We ran PBEsol ΔSCF on r2SCAN+rVV10 geometries on an N atom (bonded to 2 C and Hf, and to Ga of the surface) of intact adsorbed Hf(NMe2)4 on InGaZnO4 (amorphous, 6.9 surface OH per nm²) (adsorbed at a surface density of 0.86 × 10¹⁴ per cm²) (remark: not checked against measurements; one small patch, and a learned potential made the glass; the surface is metastable, as it has a lower form) and found that its core-level N 1s binding-energy shift (relative to N bonded to 2 C and Hf in gaseous Hf(NMe2)4) is 0.39 eV. We ran scalar-relativistic PBE0 on a free pair of neutral nitrogen and platinum atoms (lowest state found, impact parameter b = 0, vs. Ecm) (remark: not checked against measurements) and found that its distance of closest approach (at 300 eV) is 0.671 Å, its distance of closest approach (at 1000 eV) is 0.4704 Å and its distance of closest approach (at 3000 eV) is 0.3165 Å. We ran rev-vdW-DF2 on a 3-atom Ir cluster on Si(100)-(2×1):Cl with one Cl on each dimer atom (lowest-energy configuration found, surface reaction allowed) (remark: the same calculation in r2SCAN+rVV10 missed its lab check; may include a change of the surface itself; an atom lies within the surface; it reacts with the surface, and a lower structure may well be missing) and found that its energy per atom relative to the bulk metal is 1.16 eV and its binding energy per atom against free atoms (positive if bound) is 6.55 eV. When hydrogen at an interstitial site in indium(III) phosphide (lowest-energy configuration for each charge state) is calculated with HSE06, the change in formation energy at a hydrostatic volume change of -1.5% (charge +1, Fermi level at the valence band top) is 94 meV, the change in formation energy at a hydrostatic volume change of +1.5% (charge +1, Fermi level at the valence band top) is -91 meV, the change in formation energy at -2% biaxial strain in the (001) plane in the most favourable orientation (charge +1, Fermi level at the valence band top) is 171 meV, the change in formation energy at +2% biaxial strain in the (001) plane in the most favourable orientation (charge +1, Fermi level at the valence band top) is 1 meV, the change in formation energy at -1% strain under uniaxial stress along [110] in the most favourable orientation (charge +1, Fermi level at the valence band top) is 69 meV and the change in formation energy at +1% strain under uniaxial stress along [110] in the most favourable orientation (charge +1, Fermi level at the valence band top) is -10 meV. We ran transition-state theory on rev-vdW-DF2//r2SCAN+rVV10 on the reaction [C5H4N]* + MoF6 → F* + [C5H4N]MoF5* at a full inhibitor layer of pyridine (bound by pyridine → C5H4N* + ½ H2; 4.5 per nm²) on bare TiN(100) surface (1.78 nm² surface unit cell, gas-phase pressure of 10 Pa) (remark: not checked against measurements; each molecule is taken to wait as the bound ion; from a constrained structure, not a true saddle; in the adsorbed product the ligand only bridges to the surface; its electronic state is in doubt; the adsorbed precursor is ionized, so this holds only at about one per cell; the product can fall back, so it assumes a further step that takes 1 s; the top may be a constrained point on the way into the layer; with estimated vibrations) and found that its log10 of the net rate per site in s⁻¹, ignoring competing reactions (250 °C) is -15.1, its log10 of the net rate per site in s⁻¹, ignoring competing reactions (400 °C) is -10.0 and its log10 of the net rate per site in s⁻¹, ignoring competing reactions (550 °C) is -9.0. When the splitting of surface-bound BN into adsorbed boron and nitrogen atoms on Mo(110) is calculated with optB88-vdW//rev-vdW-DF2 (remark: the same calculation in rev-vdW-DF2 missed its lab check), the activation barrier from the adsorbed reactant is 1.40 eV. We ran r2SCAN+rVV10 on a surface O atom (bonded to 2 H and Zr; donating an H bond to F; 0.9 Å above the adsorbate-free surface's top heavy atom) beside reacted HF (split into F (on Zr) and H (on O)) on ZrO2(-111) (monoclinic, hydroxylated, bridging OH at 4.5 nm⁻²) (adsorbed at a surface density of 0.75 × 10¹⁴ per cm²) (remark: other products may be lower) and found that its shortest bond length O-H is 0.97 Å, its longest bond length O-H is 0.99 Å, its bond length O-Zr is 2.32 Å and its hydrogen-bond length from H to its acceptor (donated to F) is 1.66 Å. We ran r2SCAN-D4//ωB97X-D3(BJ) on the gas-phase dissociative electron attachment e⁻ + InBr3(py) → InBr2(py)⁻ (as loosely held pieces) + Br (py: pyridine) (remark: not checked against measurements) and found that its thermochemical threshold energy at 0 K is 0.84 eV. When a surface Si atom (bonded to 2 Si and 4 Ti, and to Co of the adsorbate; level with the adsorbate-free surface's top heavy atom; one of 2 alike) beside intact adsorbed CoCp2 on clean C54-TiSi2(001) slab (adsorbed at a surface density of 0.64 × 10¹⁴ per cm²) is calculated with r2SCAN+rVV10 (remark: the thin slab distorts; the surface is metastable, as it has a lower form; partly dissociated, with a bond stretched by over 18%), the shortest bond length Si-Si is 2.50 Å, the longest bond length Si-Si is 2.52 Å, the shortest bond length Si-Ti is 2.59 Å, the longest bond length Si-Ti is 2.86 Å and the bond length Si-Co (to the adsorbate) is 2.18 Å. We ran r2SCAN on cubic PtBiSe in #198 (crystal structure from r2SCAN) and found that its ballistic conductance per area (across the (001) plane) is 0.367 ×10¹⁵ S/m², its ballistic conductance per area (across the (110) plane) is 0.341 ×10¹⁵ S/m² and its ballistic conductance per area (across the (111) plane) is 0.350 ×10¹⁵ S/m². We ran optB88-vdW//rev-vdW-DF2 on the CH3CH + O → CH3C + OH reaction with all species adsorbed on Cu(111) (remark: the same calculation in rev-vdW-DF2 missed its lab check) and found that its activation barrier from the separately adsorbed reactants is 0.95 eV. We ran LAK + Landauer transport on the 59° (-9 3 4)/(7 -1 -16) asymmetric grain boundary in C11b WSi2 (remark: the same calculation in r2SCAN missed its lab check on pure metals' clean boundaries; a lower structure may exist; sensitive to the cell, as the crystal has few channels) and found that its specific resistance is 23.8 fΩ m², its mean electron reflection probability (incident from the (-9 3 4) grain) is 75.6 %, its mean electron reflection probability (incident from the (7 -1 -16) grain) is 78.3 % and its Landauer conductance per area is 0.03229 ×10¹⁵ S/m².